DFT results

Within r2SCAN+SOC, ScCo4Si2 (#136) is found to have an anisotropy constant K of 1.00 MJ/m³, a magnetocrystalline energy of 0.14 meV per magnetic atom, a μ₀H_a of 3.4 T, a magnetic hardness parameter √(K/(μ₀M_s²)) of 1.53 and an upper limit of the energy product of 107 kJ/m³.

Within r2SCAN+SOC, Hf2FeRu (#123) is found to have an anisotropy constant K of -1.39 MJ/m³ and a magnetocrystalline energy of -0.56 meV per magnetic atom.

Within r2SCAN+SOC, EuMg(CO3)2 (#148) is found to have an anisotropy constant K of 0.074 MJ/m³ and a magnetocrystalline energy of 0.053 meV per magnetic atom.

Zr4Mn3Rh (#47) was studied in r2SCAN+SOC, where its anisotropy constant K equals 0.25 MJ/m³ and its magnetocrystalline energy equals 0.076 meV per magnetic atom.

Within r2SCAN+SOC, YFe2B2C (#139) is found to have an anisotropy constant K of -1.31 MJ/m³ and a magnetocrystalline energy of -0.28 meV per magnetic atom.

Within r2SCAN+SOC, LaNi4Cu (#187) is found to have an anisotropy constant K of -0.21 MJ/m³ and a magnetocrystalline energy of -0.029 meV per magnetic atom.

V2NiPd6 (#69) was studied in r2SCAN+SOC, where its anisotropy constant K equals 0.13 MJ/m³ and its magnetocrystalline energy equals 0.050 meV per magnetic atom.

Co2MnAl (#123) was studied in r2SCAN+SOC, where its anisotropy constant K equals 0.40 MJ/m³, its magnetocrystalline energy equals 0.038 meV per magnetic atom and its μ₀H_a equals 0.96 T.

Ti5Fe4Ga (#123) was studied in r2SCAN+SOC, where its anisotropy constant K equals 0.14 MJ/m³ and its magnetocrystalline energy equals 0.031 meV per magnetic atom.

Within r2SCAN+SOC, Ta2FePt (#123) is found to have an anisotropy constant K of -1.31 MJ/m³ and a magnetocrystalline energy of -0.50 meV per magnetic atom.

Within r2SCAN+SOC, CrFeRu2 (#123) is found to have an anisotropy constant K of -0.73 MJ/m³ and a magnetocrystalline energy of -0.12 meV per magnetic atom.

CrFeAl (I4mm) was studied in r2SCAN+SOC, where its anisotropy constant K equals 0.16 MJ/m³ and its magnetocrystalline energy equals 0.019 meV per magnetic atom.

MoCr2Pd9 (#123) was studied in r2SCAN+SOC, where its anisotropy constant K equals -0.094 MJ/m³ and its magnetocrystalline energy equals -0.052 meV per magnetic atom.

MoCoIr2 (#38) was studied in r2SCAN+SOC, where its anisotropy constant K equals 0.79 MJ/m³ and its magnetocrystalline energy equals 0.27 meV per magnetic atom.

Fe2PdP (Cmcm) was studied in r2SCAN+SOC, where its anisotropy constant K equals 0.42 MJ/m³ and its magnetocrystalline energy equals 0.066 meV per magnetic atom.

Within r2SCAN+SOC, Ta2MnFe3 (R-3m) is found to have an anisotropy constant K of -5.55 MJ/m³ and a magnetocrystalline energy of -0.70 meV per magnetic atom.

Within r2SCAN+SOC, MnCu5Ga2 (#123) is found to have an anisotropy constant K of 0.030 MJ/m³ and a magnetocrystalline energy of 0.019 meV per magnetic atom.

Within r2SCAN+SOC, Fe3Pd (#123) is found to have an anisotropy constant K of 0.31 MJ/m³, a magnetocrystalline energy of 0.033 meV per magnetic atom, a μ₀H_a of 0.37 T, a magnetic hardness parameter √(K/(μ₀M_s²)) of 0.30 and an upper limit of the energy product of 504 kJ/m³.

CoNiZnAl (#216) was studied in r2SCAN+SOC, where its anisotropy constant K equals 0.14 MJ/m³ and its magnetocrystalline energy equals 0.041 meV per magnetic atom.

Within r2SCAN+SOC, Mn6ZnP4 (P-6m2) is found to have an anisotropy constant K of 0.24 MJ/m³ and a magnetocrystalline energy of 0.036 meV per magnetic atom.

Within r2SCAN+SOC, VNi9Zn2 (#123) is found to have an anisotropy constant K of 0.11 MJ/m³, a magnetocrystalline energy of 0.022 meV per magnetic atom, a μ₀H_a of 1.3 T, a magnetic hardness parameter √(K/(μ₀M_s²)) of 1.73 and an upper limit of the energy product of 9 kJ/m³.

Within r2SCAN+SOC, PbBiFeTiO6 (Imm2) is found to have an anisotropy constant K of 0.049 MJ/m³ and a magnetocrystalline energy of 0.041 meV per magnetic atom.

Within r2SCAN+SOC, Zr3Co7Cu2 (#166) is found to have an anisotropy constant K of -0.25 MJ/m³ and a magnetocrystalline energy of -0.036 meV per magnetic atom.

MgNiPt2 (#65) was studied in r2SCAN+SOC, where its anisotropy constant K equals 1.69 MJ/m³, its magnetocrystalline energy equals 0.59 meV per magnetic atom, its μ₀H_a equals 18 T, its magnetic hardness parameter √(K/(μ₀M_s²)) equals 6.26 and its upper limit of the energy product equals 11 kJ/m³.

vanadium trifluoride (#14) was studied in r2SCAN+SOC, where its anisotropy constant K equals 0.094 MJ/m³ and its magnetocrystalline energy equals 0.029 meV per magnetic atom.

MnFe (#74) was studied in r2SCAN+SOC, where its anisotropy constant K equals 0.071 MJ/m³ and its magnetocrystalline energy equals 0.0057 meV per magnetic atom.

CoNi15 (#123) was studied in r2SCAN+SOC, where its anisotropy constant K equals -0.026 MJ/m³ and its magnetocrystalline energy equals -0.0017 meV per magnetic atom.

V6CoRu5 (#71) was studied in r2SCAN+SOC, where its anisotropy constant K equals 0.059 MJ/m³, its magnetocrystalline energy equals 0.0084 meV per magnetic atom, its μ₀H_a equals 0.34 T, its magnetic hardness parameter √(K/(μ₀M_s²)) equals 0.63 and its upper limit of the energy product equals 37 kJ/m³.

CaMnNiGe2 (I-4m2) was studied in r2SCAN+SOC, where its anisotropy constant K equals 0.033 MJ/m³ and its magnetocrystalline energy equals 0.018 meV per magnetic atom.

Co2Pt3Zn (#123) was studied in r2SCAN+SOC, where its anisotropy constant K equals 2.06 MJ/m³, its magnetocrystalline energy equals 0.53 meV per magnetic atom, its μ₀H_a equals 7.5 T, its magnetic hardness parameter √(K/(μ₀M_s²)) equals 2.32 and its upper limit of the energy product equals 96 kJ/m³.

Within r2SCAN+SOC, Sc2NbFe9 (R-3m) is found to have an anisotropy constant K of -0.57 MJ/m³ and a magnetocrystalline energy of -0.066 meV per magnetic atom.

Within r2SCAN+SOC, Fe2Ni3Pd4 (#12) is found to have an anisotropy constant K of 0.31 MJ/m³, a magnetocrystalline energy of 0.045 meV per magnetic atom, a μ₀H_a of 0.79 T, a magnetic hardness parameter √(K/(μ₀M_s²)) of 0.63 and an upper limit of the energy product of 195 kJ/m³.